Formula, Space group, Case, Theory, Remark, Result
PdP2, C2/c, -2.4% uniaxial deformation along [001], evGW0@r²SCAN, -, calculated minimum direct energy gap 1.024 eV
Ir3Ni, R-3m, -, HSE06, -, calculated energy gap 0.0 eV
W5TiAl2, P-4m2, -, HSE06, -, calculated energy gap 0.0 eV
LaZrTaO6, P-31c, -, r²SCAN+D3(BJ)-ATM, without LO-TO splitting, highest-frequency Γ mode without LO–TO splitting 743 cm⁻¹
BaTa2O6, P-31m, -, HSE06+BSE, -, lowest direct exciton binding energy 1.156 eV; optical gap (lowest bright exciton) 4.925 eV; BSE refractive index at 589 nm 2.085
TaCo2B2, I4/mmm, "biaxial ε∥ = -1.5%, (110) plane", HSE06, -, DOS near EF (about ±0.2 eV) 0.318 states/eV per atom; elastic strain energy 10.08 meV per atom; average in-plane stress (tensile positive) -11.81 GPa
HfTi2N, Cmmm, -, PET-OMAD-S (machine-learned potential), -, arithmetic mean of the Voigt and Reuss shear moduli 70.04 GPa; E_Hill 178.8 GPa; VRH Poisson's ratio 0.276; longitudinal wave velocity of the polycrystalline aggregate 5.217 km s⁻¹; S-wave velocity of the polycrystalline material 2.900 km s⁻¹; Debye temperature from elastic constants 395.5 K
TiSeTe, P3m1, -, r²SCAN+rVV10, -, cell volume per atom 25 Å³ per atom